monoclinic zirconium dioxide, Cd_Zr, net magnetization 1 μB (q = +1), 0 μB (q = 0); HSE06 (remark: the same atoms are lower as another defect; the host also self-traps holes; from an extrapolated curve; such barriers missed their lab check, and real ones can be far lower); classical hole capture barrier at charge 0 from the configuration coordinate diagram 0.05 eV; Marcus activation energy for hole capture by the defect in charge state 0 0.06 eV
cubic yttria (space group Ia-3), Sb_i, in the energetically most favorable arrangement on its migration route; PBEsol (remark: a rival form or path lies close; not checked against measurements); charge-state -1 relaxation volume, Fermi level pinned to the valence band edge 27.3 Å3; relaxation volume at charge -1, Fermi level at the bottom of the conduction band 23.2 Å3
(CH3)3CNH2 adsorbed on the (111) surface of rhodium precovered with 1.3 hfac per nm², 1.57 nm² cell, hfac: hexafluoroacetylacetonate; rev-vdW-DF2; shortest adsorbate-to-substrate N–Rh bond distance 2.15 angstrom; r_max(C–C), adsorbate-internal bonds 1.54 angstrom; d_C–N of the adsorbed species 1.51 angstrom
YAG (yttrium aluminum garnet) (space group Ia-3d), Fe_Y, each chemical potential set to the energy per atom of the pure element; rev-vdW-DF2 with HSE06 band edges (remark: not checked against measurements); E_form (EF at midgap) 7.54 eV; favoured charge state with the Fermi energy at the middle of the band gap 0.00 e
first intermediate in the aqueous cleavage of the Si-Si bond of Si(SiH3)(SnH3)(OH)-SiH3 (a cluster model of SiGeSn) by HF2⁻, 3 further explicit waters, etchant at 1 mol/L, associative path; at this point: adduct; ωB97M-V/SMD//B3LYP-D4; Si-Si Wiberg bond order (bond to the leaving group) 0.95; IAO atomic charge at the Si centre 0.95 e; partial charge on the leaving silicon from intrinsic atomic orbital analysis 0.33 e; Wiberg bond order (WBO) of the new silicon–fluorine bond 0.48
monolayer-F-covered 4H-SiC(000-1), one F per top-layer C atom, etch step (*Si)3CF + F(g) → (*Si)2CF2 + *Si• (F• breaking the C-Si back bond, from the C side), cell area 0.98 nm²; HSE06-D3(BJ)//r2SCAN+rVV10 (remark: not checked against measurements; on the hexagonally stacked one of this polytype's two terraces); initial-state adsorption energy E_ads (negative values indicate binding) -0.03 eV
TiN(001)/m-HfO2(010)/TiN(001) stack with 7.5 extra O atoms per nm², O atom (bonded to 3 Hf at 2.06 to 2.17 Å; 2.7 Å from the defect's centre; 4.7 Å into the monoclinic HfO2(010) from the electrode's outer plane) at Ti on Hf's site (2.9 Å into the monoclinic HfO2(010) from the electrode's outer plane) in a stack; PBEsol ΔSCF on r2SCAN geometries (remark: atoms' shifts narrowly missed their lab check; one small model of the interface); O 1s binding energy shift with respect to the same atom without the defect -0.28 eV; ΔEB^initial(O 1s) vs. the same atom without the defect -0.23 eV; final-state component of the O 1s CLS vs. the same atom in the defect-free cell -0.05 eV
amorphous In-Ga-Zn oxide (In:Ga:Zn = 1:2:1), In atom (bonded to 5 O; 3.12 Å from the defect) at an O vacancy (charge +2; the missing O was bonded to 2 In, 1 Ga and 1 Zn; nearest metals Ga at 2.1 Å, In at 2.3 Å, Zn at 2.6 Å, In at 3.1 Å and Zn at 3.3 Å); r2SCAN (remark: not checked against measurements; a learned potential made the glass; without the cell's charged background, about 0.2 eV higher per unit of positive charge; with the core hole its sign may differ); initial-state In 1s core-level binding energy shift relative to the In average in the defect-free film 0.43 eV; initial-state contribution to the In 1s binding energy shift, referenced to the same atom with no defect present 0.41 eV
Pt(MeCp)Me3 adsorbed on bare β-Si3N4(0001), adsorbed as the whole molecule, 0.67 per square nanometre; r2SCAN+rVV10 (remark: partly dissociated, with a bond stretched by over 18%; the surface is metastable, as it has a lower form; at best metastable, as a reacted form is lower in r2SCAN+rVV10); net QTAIM charge of the adsorbate -0.11 e; change in vacuum level on adsorption -1.25 eV
atomic H adsorbed on Al-terminated θ-CuAl2(001) precovered with 13.7 H per nm², A = 1.83 nm²; r2SCAN+rVV10//rev-vdW-DF2 (remark: the same calculation in rev-vdW-DF2 missed its lab check on clean surfaces; the surface itself rearranges; may include a further rebuilding of the surface); energy of formation from H2(g) -0.14 eV
OH-terminated α-cristobalite SiO2(101) with 4.9 single Si-OH groups per nm², band of the Hf-Cl stretch of Cl bonded to Hf (2 modes per cell) at the reacting site after the step O-HfCl3* + H2O2 → O-HfCl2(OOH)* + HCl (earlier: HfCl4 binds at O-H and loses Cl as HCl), simulation cell of 1.6 nm²; PBEsol (remark: such values missed their lab check in r2SCAN+rVV10; the product may have lower forms; less sure, as it couples to atoms that were held); intensity-weighted average harmonic wavenumber 352 cm^-1
bond scission in adsorbed SiH2I2 yielding SiHI2* + H* on the Si/Ti-terminated (131) plane of the C54 polymorph of TiSi2 (Miller indices for a < b < c); rev-vdW-DF2 (remark: this method missed its lab check; it probably has a faster way to split); Ea,app (from the gas-phase reactant) -1.95 eV